DFT results

compound, system, method, remark, result
gas-phase formation of AlH(CH3)Cl and BH2CH3 from Al(CH3)2Cl and BH3 via ligand exchange, -, r2SCAN-D4//ωB97X-D3(BJ), not checked against measurements, H(products) − H(reactants) at 298 K -9.0 kJ/mol
ZrCp(NMe2)3 adsorbed on β-Si3N4(0001) with 6.0 OH and 6.0 NH per nm², "coverage 0.67 per nm², intact", HSE06-D3//r2SCAN+rVV10, "not checked against measurements; the surface is metastable, as it has a lower form; at best metastable, as a reacted form is lower in r2SCAN+rVV10", "adsorption energy, negative when adsorption is favourable -0.78 eV"